When P$_\text{N}$-As$_\text{N}$ in hexagonal gallium(III) nitride (charge +1, C1 symmetry, local vibrational mode: the 3rd highest of 3, mainly a stretch of Ga-P, in a phonon gap) is calculated with r2SCAN, the kinetic energy distribution (KED) fraction for the P atom in the defect is 0.67, the kinetic energy distribution (KED) fraction for one gallium atom 2.26 Å from the defect's phosphorus is 0.16, the kinetic energy distribution (KED) fraction for one gallium atom 2.21 Å from the defect's phosphorus is 0.10 and the inclination to the c axis of the motion of the phosphorus atom in the defect is 81 °. We ran r2SCAN on P$_\text{In}$-Be$_\text{In}$ in zinc-blende indium(III) phosphide (F$\bar{4}$3m) (charge +1, Cs symmetry, local vibrational mode: the 2nd highest of 14 found about its light atoms) (remark: further local modes may be missing; the cell may be too small) and found that its kinetic energy distribution (KED) fraction for the Be atom in the defect is 0.80, its squared amplitude of the normalised mass-weighted eigenvector on a P atom 2.22 Å from the defect Be, larger of 2 such values is 0.06, its fraction of the mode's kinetic energy on a P atom 2.22 Å from the defect's Be atom (smaller fraction of 2 such atoms) is 0.06, its kinetic energy distribution (KED) fraction for one phosphorus atom 2.29 Å from the defect's beryllium is 0.05 and its angle of the mode eigenvector to a ⟨100⟩ axis at the defect's beryllium atom is 18 °. We ran r2SCAN on Mg on Ga's site next to S on As's site in zinc-blende GaAs (F-43m) (charge 0, C3v symmetry, local vibrational mode: the highest of 2, shared by the defect's Mg and S) and found that its kinetic energy distribution (KED) fraction for the Mg atom in the defect is 0.56, its kinetic energy distribution (KED) fraction for the S atom in the defect is 0.35 and its angle of the mode eigenvector to a ⟨111⟩ axis at the defect's magnesium atom is 0 °.